First-principles data

compound	space group	theory	result
Ga₂SiSe	I4̄2d, tetragonal	r²SCAN	rms displacement along one axis at 298 K (Ga) 0.102 Å; rms displacement along one axis at 298 K (Si) 0.094 Å; rms displacement along one axis at 298 K (Se) 0.091 Å
Na2Co(SeO4)2·2H2O	P-1	r2SCAN+U	rms displacement along one axis at 298 K (Na) 0.147 Å; rms displacement along one axis at 298 K (Co) 0.096 Å; rms displacement along one axis at 298 K (H) 0.164 Å; rms displacement along one axis at 298 K (Se) 0.091 Å; rms displacement along one axis at 298 K (O) 0.118 Å
FeKCl₃	Pnma, orthorhombic	r2SCAN+U	rms displacement along one axis at 298 K (K) 0.152 Å; rms displacement along one axis at 298 K (Fe) 0.121 Å; rms displacement along one axis at 298 K (Cl) 0.128 Å
Cs₂GeF₆	Fm3̄m, cubic	r²SCAN	rms displacement along one axis at 298 K (Cs) 0.161 Å; rms displacement along one axis at 298 K (Ge) 0.143 Å; rms displacement along one axis at 298 K (F) 0.176 Å
CuNb2O6	P-1	r²SCAN	rms displacement along one axis at 298 K (Cu) 0.092 Å; rms displacement along one axis at 298 K (Nb) 0.064 Å; rms displacement along one axis at 298 K (O) 0.090 Å
tetragonal TlInTe2	I4/mcm	r2SCAN+rVV10	rms displacement along one axis at 298 K (Tl) 0.202 Å; rms displacement along one axis at 298 K (In) 0.137 Å; rms displacement along one axis at 298 K (Te) 0.131 Å
SrInF5	C2/c	r²SCAN	rms displacement along one axis at 298 K (Sr) 0.097 Å; rms displacement along one axis at 298 K (In) 0.090 Å; rms displacement along one axis at 298 K (F) 0.170 Å
Sr4BiNTe	I4mm	r2SCAN+rVV10	rms displacement along one axis at 298 K (Sr) 0.111 Å; rms displacement along one axis at 298 K (Bi) 0.101 Å; rms displacement along one axis at 298 K (N) 0.101 Å; rms displacement along one axis at 298 K (Te) 0.108 Å
Magnéli phase V₄O₇	-	r2SCAN+U	rms displacement along one axis at 298 K (V) 0.060 Å; rms displacement along one axis at 298 K (O) 0.071 Å
Zn₂P₂Se₆	R3̄, rhombohedral	r2SCAN+rVV10	rms displacement along one axis at 298 K (Zn) 0.155 Å; rms displacement along one axis at 298 K (P) 0.106 Å; rms displacement along one axis at 298 K (Se) 0.119 Å
In₂SrAs₂	P6₃/mmc, hexagonal	r2SCAN+rVV10	rms displacement along one axis at 298 K (Sr) 0.101 Å; rms displacement along one axis at 298 K (In) 0.104 Å; rms displacement along one axis at 298 K (As) 0.096 Å
Zn₂₃Tm₆	Fm3̄m, cubic	r²SCAN	rms displacement along one axis at 298 K (Tm) 0.083 Å; rms displacement along one axis at 298 K (Zn) 0.093 Å
DyTaO4	C2/c	r²SCAN	rms displacement along one axis at 298 K (Dy) 0.062 Å; rms displacement along one axis at 298 K (Ta) 0.057 Å; rms displacement along one axis at 298 K (O) 0.076 Å
Ba3In2As4	C2/m	r2SCAN+rVV10	rms displacement along one axis at 298 K (Ba) 0.129 Å; rms displacement along one axis at 298 K (In) 0.118 Å; rms displacement along one axis at 298 K (As) 0.119 Å
AgBa₂TeO₆	I4/m, tetragonal	r²SCAN	rms displacement along one axis at 298 K (Ag) 0.079 Å; rms displacement along one axis at 298 K (Ba) 0.091 Å; rms displacement along one axis at 298 K (Te) 0.066 Å; rms displacement along one axis at 298 K (O) 0.108 Å
Au₂PtF₈	P1̄, triclinic	r2SCAN+rVV10	rms displacement along one axis at 298 K (Pt) 0.095 Å; rms displacement along one axis at 298 K (Au) 0.100 Å; rms displacement along one axis at 298 K (F) 0.135 Å
VMgLa₂O₆	P2₁/c, monoclinic	r2SCAN+U	rms displacement along one axis at 298 K (La) 0.074 Å; rms displacement along one axis at 298 K (Mg) 0.066 Å; rms displacement along one axis at 298 K (V) 0.060 Å; rms displacement along one axis at 298 K (O) 0.083 Å
In₈IrLa₂	P4/mmm, tetragonal	r²SCAN	rms displacement along one axis at 298 K (La) 0.078 Å; rms displacement along one axis at 298 K (Ir) 0.079 Å; rms displacement along one axis at 298 K (In) 0.105 Å
Cd₄MgS₅	R3m, rhombohedral	r2SCAN+rVV10	rms displacement along one axis at 298 K (Mg) 0.122 Å; rms displacement along one axis at 298 K (Cd) 0.138 Å; rms displacement along one axis at 298 K (S) 0.122 Å
PdPr₂BaO₅	P4/mbm, tetragonal	r²SCAN	rms displacement along one axis at 298 K (Ba) 0.099 Å; rms displacement along one axis at 298 K (Pr) 0.066 Å; rms displacement along one axis at 298 K (Pd) 0.062 Å; rms displacement along one axis at 298 K (O) 0.095 Å
C₆H₁₂N₆O₁₀Zn	P1̄, triclinic	r2SCAN+rVV10	rms displacement along one axis at 298 K (Zn) 0.128 Å; rms displacement along one axis at 298 K (C) 0.122 Å; rms displacement along one axis at 298 K (O) 0.160 Å; rms displacement along one axis at 298 K (N) 0.132 Å; rms displacement along one axis at 298 K (H) 0.196 Å
HfCu₂Te₂Se	C2/m, monoclinic	r²SCAN	rms displacement along one axis at 298 K (Cu) 0.115 Å; rms displacement along one axis at 298 K (Hf) 0.088 Å; rms displacement along one axis at 298 K (Te) 0.093 Å; rms displacement along one axis at 298 K (Se) 0.095 Å
AgYS₂	P3m1, trigonal	r²SCAN	rms displacement along one axis at 298 K (Ag) 0.177 Å; rms displacement along one axis at 298 K (Y) 0.104 Å; rms displacement along one axis at 298 K (S) 0.104 Å
huntite-type TbAl₃B₄O₁₂	-	r²SCAN	rms displacement along one axis at 298 K (Tb) 0.071 Å; rms displacement along one axis at 298 K (Al) 0.059 Å; rms displacement along one axis at 298 K (B) 0.063 Å; rms displacement along one axis at 298 K (O) 0.072 Å